DFT results

diamond cubic Si (Fd-3m), N on Si's site next to Sn on Si's site, charge 0, spin 1/2, about C3v symmetry, nucleus: Si with 4 Si at 2.35 to 2.36 Å, 6.0 Å from the atom with the most spin, mean of 3 alike
functional: r2SCAN on HSE06 geometries
remark: the isotropic part lacks core polarization
isotropic ²⁹Si hyperfine coupling a: -20.0 MHz
axial ²⁹Si hyperfine coupling b (A∥ = a + 2b): -1.60 MHz